Crystal  Space group  Theory  Remark  Result  measured
monoclinic HfF4·3H2O  P2_1/c, No. 14  r2SCAN+rVV10  -  principal EFG component V_zz at the Hf site 17.3 ×10²¹ V/m²; EFG asymmetry parameter η at the Hf site 0.86; modulus of the hafnium nuclear quadrupole coupling e²Qq/h 1411 MHz; frequency of the uppermost Hf NQR line 278 MHz  -
tetragonal Pt2LaBa  P4/mmm, No. 123  DFT (r2SCAN)  -  Ba 5p electron count per atom (filled states) 5.9; occupied Ba 5p band centre relative to E_F -14.03 eV; La 5d electron count per atom (filled states) 2.2; occupied La 5d band centre relative to E_F -3.21 eV; La 4f electron count per atom (filled states) 0.2; occupied La 4f band centre relative to E_F -2.77 eV  -
rhombohedral CoMnY2  R3m, No. 160  r2SCAN+rVV10  -  bulk modulus K 54 GPa  -
Sm2PdO4  Cmce  hybrid DFT (HSE06)  4f levels left out  theoretical band gap 1.68 eV  -
tetragonal Al3GaCu4La2  P-4m2, No. 115  DFT (r2SCAN)  -  average Bader volume per La atom 22.1 Å^3; average Bader volume per Cu atom 21.4 Å^3; average Bader volume per Ga atom 18.6 Å^3; average Bader volume per Al atom 12.7 Å^3  -
orthorhombic PdRu2Sc8  Imm2, No. 44  DFT (r2SCAN)  -  ε_2 at 0.5 eV excluding the intraband (Drude) term 48; ε_2 at 0.75 eV excluding the intraband (Drude) term 24; ε_2 at 1 eV excluding the intraband (Drude) term 17; ε_2 at 1.25 eV excluding the intraband (Drude) term 24; ε_2 at 1.5 eV excluding the intraband (Drude) term 26; ε_2 at 2 eV excluding the intraband (Drude) term 19  -
cubic GaAgMgLa  F-43m, No. 216  DFT (r2SCAN)  -  ε_2 at 0.5 eV excluding the intraband (Drude) term 6.7; ε_2 at 0.75 eV excluding the intraband (Drude) term 14; ε_2 at 1 eV excluding the intraband (Drude) term 23; ε_2 at 1.25 eV excluding the intraband (Drude) term 27; ε_2 at 1.5 eV excluding the intraband (Drude) term 34; ε_2 at 2 eV excluding the intraband (Drude) term 20  -
AuAsP2O8  C2/m  r2SCAN shifted to the HSE06 gap  -  lowest photon energy with direct absorption coefficient α_dir ≥ 1 μm⁻¹ 3.28 eV; theoretical optical absorption onset relative to E_g 0.26 eV; lowest photon energy with direct absorption coefficient α_dir ≥ 10 μm⁻¹ 5.89 eV; absorption coefficient at 589 nm from direct transitions 0.00 per μm; ideal PCE at 0.5 μm absorber thickness (direct transitions only) 2.2 %  -
tetragonal IrMn2Hf3  P4/mmm, No. 123  DFT (r2SCAN)  -  formation enthalpy -0.37 eV/atom  -
nitratine (NaNO3)  -  DFT (r2SCAN)  -  mean Bader effective charge Q_B of Na 0.90 e; mean Bader effective charge Q_B of N 0.91 e; mean Bader effective charge Q_B of O -0.60 e  -
Ba2Au3Zn4Ga  P-4m2  DFT (r2SCAN)  -  ω_p 4.09 eV; Fermi velocity v_F (rms) 5.59 ×10⁵ m/s; ρ_0λ product 18.3 ×10⁻¹⁶ Ω m²; smallest intraband plasma frequency 2.95 eV; plasma frequency along the direction where it is highest 4.55 eV; electrical resistivity times electron mean free path (ρ·λ) for transport along the best axis 14.7 ×10⁻¹⁶ Ω m²  -
tetragonal La5GeSi2  I4/mcm, No. 140  DFT (r2SCAN)  -  ρλ product along the least favorable axis 52.7 ×10⁻¹⁶ Ω m²; spin polarization P of the electric current 22 %  -
Tb2Ni5C3  P4/mbm  DFT (r2SCAN)  -  volume-normalised absorption cross-section of a small spherical particle in water over 400–700 nm 19 μm²/μm³; volume-normalised absorption cross-section of a small spherical particle in water over 700–1350 nm 6.0 μm²/μm³  -
ZrOs2  P63/mmc  hybrid DFT (HSE06)  -  theoretical band gap 0.00 eV  band gap 0 eV (C14, a metal, no gap)
monoclinic FeNi2Se3  P2_1/m, No. 11  hybrid DFT (HSE06)  -  theoretical band gap 0.00 eV  -
monoclinic C14H8Cl4K2O5  C2/c, No. 15  r2SCAN+rVV10  -  electron effective mass m* (in-plane) 3.0 m₀; electron density-of-states effective mass 3.6 m₀; effective density of states in the conduction band at 300 K 1.7e+20 per cm³; energy separation between the two lowest conduction bands 0.00 eV; hole effective mass m_h* 14 m₀; in-plane hole effective mass 10 m₀  -